DFT results

Compound, Space group, System, Method, Remark, Result
a free-standing (100) film of 8 cation layers cut from tetragonal (P42/nmc) HfO2, -, "indexed on a 3.6 × 3.6 × 5.2 Å cell, with 1 HCl taken up on each face per 37 Å² cell", PBEsol on r2SCAN+rVV10 geometries, "not checked against measurements; rough, as the bare film leaves this phase", ΔE_ads per HCl vs. the bare slab (exothermic if negative) -1.654 eV
4H-SiC, "P63mc, hexagonal", "N interstitial (N_i), 4H polytype, charge 0, spin 1/2, about Cs symmetry, nucleus: N with 1 C at 1.37 Å and 2 Si at 1.69 to 1.71 Å, part of the defect, 1.37 Å from the atom with the most spin", HSE06, -, ¹⁴N Fermi contact hyperfine constant -2.10 MHz; ¹⁴N anisotropic hyperfine constant b (A∥ = a + 2b) 4.45 MHz; quadrupolar coupling constant C_Q for nitrogen-14 -3.37 MHz; EFG asymmetry parameter η 0.29; net unpaired spin inside the atomic Voronoi polyhedron 0.071 electrons; atomic p spin population ρ_p (PAW sphere) 0.040 electrons
unsupported 6-cation-layer (001) slab cleaved from ferroelectric o-HfO2 (Pca21), -, "polar axis c, 1×2 cell, with 2 × (OH⁻ added on the positive face and H⁺ added on the negative face), doped with 1 Ta for Hf and 1 N for O per 52 Å² cell, dopants in the outermost cation layer at the polarization's positive face", r2SCAN+rVV10, not checked against measurements; includes a lasting rearrangement of the host, solution energy (taking up monoclinic TaON and giving off monoclinic HfO2) -0.716 eV per Ta
Ir, Fm-3m, "jump of one solute Ag atom into a neighboring Ir vacancy, 2.72 Å jump with fractional vector 0, 0.5, 0.5", RPBE, not checked against measurements, activation barrier for the jump 0.96 eV
"RhH(PF3)4* on P-precovered Rh(111), 5.1 P nm⁻²", -, periodic surface cell of 1.57 square nanometres, rev-vdW-DF2, this method missed its lab check on clean surfaces, adsorption energy E_ads (negative = bound) -0.55 eV
bare Pt(111), -, "one impact of a neutral 6.8 eV Xe atom, incident at 30° from the normal, on a line that passes 0.92 Å from Pt at the top and 1.86 Å from Pt at the top, slab at 0 K, depths below the host's highest atom, negative above it", r2SCAN molecular dynamics, "one trajectory, not a mean", potential energy change at 347.8 fs 1.52 eV
Ti + La system (two neutral atoms in free space), -, "spin treatment: unrestricted, state: lowest found", scalar-relativistic r2SCAN, -, expectation value of the S² operator with the atoms 2.2 Å apart 4.01
"(Zn, Ti)-codoped w-Al0.67Sc0.33N with Zn on 2.08% and Ti on 2.08% of cation sites", -, "fully relaxed, single Al30Sc16TiZnN48 SQS, single domain", PBEsol, the same calculation in r2SCAN+rVV10 missed its lab check, "piezo coefficient d33 34.3 pm/V; piezo coefficient d31 -12.0 pm/V; piezo coefficient d15 -2.5 pm/V; thin-film piezoelectric coefficient d33,f along c, substrate-clamped 16.20 pm/V"
splitting of Co(CO)3(NO)* into Co(CO)3* and NO* on the silicon-terminated (111) face of CoSi2 already carrying 2.7 adsorbed oxygen atoms per square nanometer, -, periodic surface cell of 1.12 square nanometres, rev-vdW-DF2, this method missed its lab check on clean surfaces' barriers; the surface itself rearranges; DFT didn't follow the whole path, activation energy from the adsorbed reactant 0.69 eV; transition-state energy relative to the separately adsorbed products 2.68 eV; E_TS relative to the gas-phase reactant 0.18 eV
H-passivated Si(110) with a single H bonded to every outermost Si atom, -, "PH3 adsorbed, supercell area 1.25 nm², p_gas = 10 Pa", transition-state theory on optB88-vdW//r2SCAN+rVV10, not checked against measurements, "log10 θ_mol,eq (fractional, non-reactive) at 250 °C -7.9"
a-InGaZnO (In:Ga:Zn = 3:1:1), -, "O atom (neighbours In at 2.11 Å (which has 5 O), In at 2.14 Å (4 O), In at 2.18 Å (6 O); 3.23 Å from the defect) at an O vacancy (charge +1; the missing O was bonded to 4 In; nearest metals In at 1.9 Å, In at 2.1 Å, In at 2.3 Å, In at 2.8 Å and Zn at 3.8 Å)", HSE06 on r2SCAN geometries, a learned potential made the glass; the structure isn't a minimum in HSE06; this form is never the stable one in HSE06, s-channel spin population in the atom's projector augmented-wave sphere 0.007 electrons; p-electron spin moment of the atom within its PAW sphere 0.082 electrons
gas-phase dissociative electron attachment e⁻ + ZnEt(NiPr2) → Zn(NiPr2) + C2H5⁻, -, -, PBE0-D3(BJ)//ωB97X-D3(BJ), not checked against measurements, 0 K thermochemical threshold energy 3.29 eV
gas-phase reaction SiH3(NiPr2) → SiH2(NiPr2) + H, -, -, a collision-limit estimate on CCSD(T)//PBE0-D3(BJ), not checked against measurements, "upper-bound log10 k(p→∞) at 200 °C, with k in s⁻¹ -24.4; upper-bound log10 k(p→∞) at 300 °C, with k in s⁻¹ -17.2; upper-bound log10 k(p→∞) at 400 °C, with k in s⁻¹ -12.1"
interface between hcp Re(0001) and bcc W(110), -, "bottom-to-top order, 15:14 surface-cell match, maximum strain 0.7%, 11° twist between close-packed rows of successive crystals", r2SCAN, an idealized interface, "bottom Re net Bader charge per unit interface area -2.7 e/nm²; Bader charge transfer per unit area, top W (positive when this W donates electrons) 2.7 e/nm²"
F on O's site in amorphous In-Ga-Zn oxide (In:Ga:Zn = 5:1:6), -, "at an O site originally bonded to Zn at 1.91 Å, Zn at 1.93 Å, Zn at 1.94 Å, Zn at 1.98 Å, Fermi level at the conduction band minimum, against ½F2 and ½O2", HSE06 (relaxed in HSE06), a learned potential made the glass; not checked against measurements; one site in one model, "E_form, charge state +1 -0.96 eV; E_form, charge state -1 0.04 eV"
cluster of 2 Ta atoms on the bare (0001) surface of α-Al2O3, -, "lowest-energy structure found, unreacted with the surface", r2SCAN+rVV10, this method missed its lab check, E_b/n relative to isolated adatoms (positive = attractive) 0.90 eV; detachment energy of one atom to an isolated adatom 1.79 eV; energy per metal atom referenced to the bulk phase of the metal 3.61 eV; binding energy per atom relative to free atoms (positive = bound) 4.70 eV